cubic BaSrAgSb in F-43m by HLE17 -> energy at which optical absorption first reaches 10 per micrometre 0.869 eV, R(589 nm) 29.68 %, refractive index n (λ = 589 nm) 2.886, extinction coefficient k at 589 nm 1.147, refractive index n (λ = 193 nm) 1.009, extinction coefficient k at 193 nm 1.285
tetragonal Fe7Pb in I4/mmm by PET-OMat-S (machine-learned potential) -> Hill-averaged shear modulus G_H 54.55 GPa, Hill-averaged Young's modulus 142.2 GPa, elastic stiffness c11 199.2 GPa, elastic stiffness c12 56.96 GPa, elastic stiffness c13 104.4 GPa, elastic stiffness c33 152.2 GPa
LiBaCoH6 in F-43m by r2SCAN meta-GGA -> electron effective mass m* 0.96 m0
RuAl2B2 in P4/mbm by SevenNet-0 (machine-learned potential) (remark: without LO-TO splitting) -> highest-frequency Γ mode without LO–TO splitting 874 cm-1
monoclinic Cu2SiSe3 in Cc by HSE06 hybrid DFT -> energy at which optical absorption first reaches 10 per micrometre 2.048 eV, R(589 nm) 31.37 %, refractive index n (λ = 589 nm) 3.463, extinction coefficient k at 589 nm 0.515, refractive index n (λ = 193 nm) 2.336, extinction coefficient k at 193 nm 1.518
monoclinic C6Br4O6Ru2 in C2/m by rVV10 (remark: doubtful) -> electron effective mass m* 3.25 m0
orthorhombic InGa3Al2N6 in C222, biaxially strained by -1% in the (001) plane by DFT-LDA -> strain energy 1.840 meV/atom, average in-plane stress (tensile positive) -2.606 GPa
trigonal Na2Ta2Se3S in P3m1 by r2SCAN meta-GGA -> hole effective mass m_h* harmonically averaged over directions 0.661 m0
hexagonal Mg3Ni2PdGa3 in P-6, +2% strain applied along the [11-20] axis by DFT (PBEsol) -> electronic DOS in a window of about ±0.2 eV centered on the Fermi energy 0.450 states/eV per atom, uniaxial tensile stress (negative in compression) 2.471 GPa
tetragonal AgCuAlInTe4 in I-4 by r2SCAN meta-GGA -> theoretical band-gap energy 0.51 eV
orthorhombic Co7LiCu4 in Pmm2 by DFT (PBEsol) -> electronic DOS in a window of about ±0.4 eV centered on the Fermi energy 0.946 states/eV per atom, near-E_F spin polarization -57.76 %, largest on-site spin moment 1.607 μ_B
trigonal Fe2Co in P-3m1 by HSE12s -> theoretical band-gap energy 0.00 eV